Simulation summary

crystal; case; functional; P-Si distance of the bond formed in the reaction, in the product geometry [angstrom]
H-terminated Si(100)-(2×1), one H per surface dimer atom; reaction Si-H* + PH3 → Si-PH2* + H2, 1.18 nm² cell; r2SCAN+rVV10; 2.27